Simulation summary

At the ωB97X-D3(BJ) level, gaseous Al(NH2)3⁺ (doublet, cation of: triamidoaluminium) shows a Hirshfeld charge on the Al atom of 0.75 e, a least positive Hirshfeld charge on one amido ligand of -0.08 e, a most positive Hirshfeld charge on one amido ligand of 0.40 e, a Hirshfeld spin population on the Al atom of 0.03, a lowest Hirshfeld spin population on one amido ligand of 0.05 and a highest Hirshfeld spin population on one amido ligand of 0.89.

At the ωB97X-D3(BJ) level, gaseous AlMe2(CF3)⁻ (doublet, anion of: dimethyl(trifluoromethyl)aluminium) shows a Hirshfeld charge on the Al atom of 0.10 e, a Hirshfeld charge on each methyl ligand of -0.33 e, a Hirshfeld charge on the trifluoromethyl ligand of -0.45 e, a Hirshfeld spin population on the Al atom of 0.77, a Hirshfeld spin population on each methyl ligand of 0.08 and a Hirshfeld spin population on the trifluoromethyl ligand of 0.07.

At the ωB97X-D3(BJ) level, gaseous Al(O2CH)2⁻ (singlet, rearranged, anion of: bis(formato)aluminium) shows a Hirshfeld charge on the Al atom of 0.03 e.

According to ωB97X-D3(BJ), gaseous Al(CF3)Cl2⁻ (doublet, anion of: dichloro(trifluoromethyl)aluminium) has a Hirshfeld charge on the Al atom of 0.11 e, a Hirshfeld charge on the trifluoromethyl ligand of -0.42 e, a Hirshfeld charge on each Cl atom of -0.35 e, a Hirshfeld spin population on the Al atom of 0.76, a Hirshfeld spin population on the trifluoromethyl ligand of 0.09 and a Hirshfeld spin population on each Cl atom of 0.07.

At the ωB97X-D3(BJ) level, gaseous AlF3(SMe2) (name: (dimethyl sulfide)trifluoroaluminium) shows a Hirshfeld charge on the Al atom of 0.55 e, a Hirshfeld charge on each F atom of -0.32 e and a Hirshfeld charge on the dimethyl sulfide ligand of 0.40 e.

According to ωB97X-D3(BJ), gaseous AlCl2(NMe3)⁺ (singlet, cation of: dichloro(trimethylamine)aluminium) has a Hirshfeld charge on the Al atom of 0.63 e, a Hirshfeld charge on each Cl atom of -0.10 e and a Hirshfeld charge on the trimethylamine ligand of 0.57 e.

According to ωB97X-D3(BJ), gaseous Al(OSiH3) (name: (siloxo)aluminium) has a Hirshfeld charge on the Al atom of 0.30 e and a Hirshfeld charge on the siloxo ligand of -0.30 e.

At the ωB97X-D3(BJ) level, gaseous Al(hfac)⁻ (doublet, anion of: (hexafluoroacetylacetonato)aluminium) shows a Hirshfeld charge on the Al atom of 0.01 e, a Hirshfeld charge on the hexafluoroacetylacetonato ligand of -1.01 e, a Hirshfeld spin population on the Al atom of 0.02 and a Hirshfeld spin population on the hexafluoroacetylacetonato ligand of 0.98.

At the ωB97X-D3(BJ) level, gaseous AlMe2(iPr) (name: isopropyldimethylaluminium) shows a Hirshfeld charge on the Al atom of 0.58 e, a Hirshfeld charge on each methyl ligand of -0.20 e and a Hirshfeld charge on the isopropyl ligand of -0.19 e.

According to ωB97X-D3(BJ), gaseous AlMe(OSiMe3)⁻ (singlet, anion of: methyl(trimethylsiloxo)aluminium) has a Hirshfeld charge on the Al atom of -0.14 e, a Hirshfeld charge on the methyl ligand of -0.38 e and a Hirshfeld charge on the trimethylsiloxo ligand of -0.48 e.

At the ωB97X-D3(BJ) level, gaseous AlMe2(OSiMe3)⁻ (doublet, anion of: dimethyl(trimethylsiloxo)aluminium) (remark: the ion is at best metastable) shows a Hirshfeld charge on the Al atom of 0.14 e, a least positive Hirshfeld charge on one methyl ligand of -0.34 e, a most positive Hirshfeld charge on one methyl ligand of -0.33 e, a Hirshfeld charge on the trimethylsiloxo ligand of -0.47 e, a Hirshfeld spin population on the Al atom of 0.74 and a Hirshfeld spin population on each methyl ligand of 0.09.

At the ωB97X-D3(BJ) level, gaseous Al(CF3)3⁻ (doublet, anion of: tris(trifluoromethyl)aluminium) shows a Hirshfeld charge on the Al atom of 0.15 e, a Hirshfeld charge on each trifluoromethyl ligand of -0.38 e, a Hirshfeld spin population on the Al atom of 0.77 and a Hirshfeld spin population on each trifluoromethyl ligand of 0.08.

According to ωB97X-D3(BJ), gaseous AlMe2(OSiMe3) (name: dimethyl(trimethylsiloxo)aluminium) has a Hirshfeld charge on the Al atom of 0.64 e, a Hirshfeld charge on each methyl ligand of -0.18 e and a Hirshfeld charge on the trimethylsiloxo ligand of -0.28 e.

At the ωB97X-D3(BJ) level, gaseous AlHEt2⁺ (doublet, cation of: diethylhydridoaluminium) shows a Hirshfeld charge on the Al atom of 0.70 e, a Hirshfeld charge on the lone H on the central Al of -0.10 e, a least positive Hirshfeld charge on one ethyl ligand of 0.01 e, a most positive Hirshfeld charge on one ethyl ligand of 0.40 e, a Hirshfeld spin population on the Al atom of 0.14 and a Hirshfeld spin population on the lone H on the central Al of 0.02.

According to ωB97X-D3(BJ), gaseous AlMe3(OMe2)⁻ (doublet, in loosely held pieces, anion of: (dimethyl ether)trimethylaluminium) has a Hirshfeld charge on the Al atom of 0.43 e and a Hirshfeld spin population on the Al atom of 0.01.

According to ωB97X-D3(BJ), gaseous AlHCl⁻ (singlet, anion of: chlorohydridoaluminium) has a Hirshfeld charge on the Al atom of -0.27 e, a Hirshfeld charge on the H atom of -0.28 e and a Hirshfeld charge on the Cl atom of -0.45 e.